Formula & Symmetry & System & Functional & Remark & Result \\
\hline
monoclinic ordered Ge$_{1.5}$SnSi$_{0.5}$N$_{4}$ & Pm & bismuth-for-tin substitution (site 1 of 2), 1/4 substitution & B3LYP & doubtful: the moment doesn't fit the electron count, so bands are partly filled on this k-mesh & computed largest E$_{g}$ near the Fermi energy 1.021 eV; computed energy of the lowest unoccupied state relative to the highest occupied state 0.000 eV; net spin magnetization integrated over the cell 0.750 μ_B; maximum site-projected spin moment 0.168 μ_B \\
β-molybdenum disilicide & P6$_{2}$22 & titanium-for-silicon substitution, 1/18 substitution & GGA-PBEsol & - & substitutional energy 0.66 eV \\
hexagonal Pt$_{5}$Al(10$\bar{1}$0) surface & P$\bar{6}$2m & film thickness 12.4 Å & HSE & - & E$_{vac}$ − E$_{F}$ 5.31 eV \\
hexagonal Mg$_{2}$Co$_{3}$Ga(10$\bar{1}$0) surface & P6$_{3}$/mmc & film thickness 4.2 Å & PET-OMat-S (machine-learned potential) & - & specific surface energy 1.47 J m-2 \\
triclinic ordered Cd$_{0.25}$Hg$_{0.25}$Zn$_{0.5}$Se & P1 & - & r²SCAN & - & a 4.165 angstrom; cell length b 7.205 angstrom; lattice parameter c 7.290 angstrom \\
WSTe & - & Mo substituting for W (6-fold site) in a sheet, 1 in 12 & HSE & - & VBM depth below vacuum 5.35 eV \\
B2 ScCo(110) surface & - & film thickness 10.9 Å & GGA-PBEsol & - & maximum site-projected spin moment 0.000 μ_B \\
hexagonal Y$_{2}$SnC(10$\bar{1}$0) surface & P6$_{3}$/mmc & film thickness 6.2 Å & r²SCAN & - & specific surface energy 1.28 J m-2 \\
monoclinic In$_{2}$Sn & C2/m & - & r²SCAN & - & min. internuclear distance 3.215 angstrom \\
YPt5As & P4/mmm & neutral Y vacancy, 28-atom cell, from the pure elements & HSE & doubtful: it includes the strain energy of another functional's geometry & E$_{form}$ 5.94 eV \\
monoclinic ordered Cd$_{0.8}$Hg$_{0.2}$O(100) surface & C2/m & film thickness 4.8 Å & optPBE-vdW & doubtful: the gap is so narrow that the bands may be crossed or inverted & computed electronic band gap 0.14 eV \\
Na3Ba3As2Bi & P-62m & - & HISS+SOC & - & computed electronic band gap 1.23 eV \\
MnAs2F12 & - & neutral F vacancy (site 2 of 6) in a sheet, 45-atom cell & LDA+U & doubtful & VBM depth below vacuum 8.24 eV \\
FeRu2B3 & R32 & - & PET-OMat-S (machine-learned potential) & - & bulk modulus B$_{0}$ 291 GPa \\
trigonal HfSn$_{3}$S$_{6}$Se$_{2}$ & P3m1 & neutral sulfur antisite on the tin site (site 3 of 3), 36-atom supercell, referenced to the pure elements & rev-vdW-DF2 & - & E$_{form}$ 2.72 eV \\
triclinic BaAg$_{2}$Bi$_{2}$ & P$\bar{1}$ & indium-for-silver substitution (6-fold site), 1/12 substitution & r2SCAN+rVV10+SOC & - & N(E) within ~0.4 eV of E$_{F}$ 0.246 states/eV per atom \\